[r2SCAN meta-GGA] CsTlCu2F4 in I222: density = 5.638 g/cm³, mean distance to the nearest neighbour = 2.083 Å, lattice constant a = 6.237 Å, lattice constant b = 6.761 Å, lattice constant c = 7.549 Å, mean distance from the F site to its first shell of neighbours = 1.824 Å
[r2SCAN meta-GGA] NiAu2 in Cmcm, No. 63: density = 16.45 g/cm³, mean distance to the nearest neighbour = 2.672 Å, lattice constant a = 3.712 Å
[r2SCAN meta-GGA] Mn2IrO4 in Imma, No. 74, Imma order with 46% unlike pairs (remark: not the ground state): density = 7.763 g/cm³, mean distance to the nearest neighbour = 2.042 Å, lattice constant a = 5.798 Å, lattice constant b = 6.403 Å, lattice constant c = 8.437 Å
[DFT (PBEsol)] Pt2Fe5Pd in Imm2, No. 44: density = 12.38 g/cm³, mean distance to the nearest neighbour = 2.587 Å, lattice constant a = 2.653 Å, lattice constant b = 17.09 Å, lattice constant c = 4.591 Å, mean distance from the Pt site to its 12 nearest neighbours = 2.659 Å